When HfWO5 (P1) is calculated with r2SCAN meta-GGA, the volume is 13.7 Å³/atom.
When Mg2InPN4 (Pmn21) is calculated with DFT (PBEsol), the volume is 11.9 Å³/atom.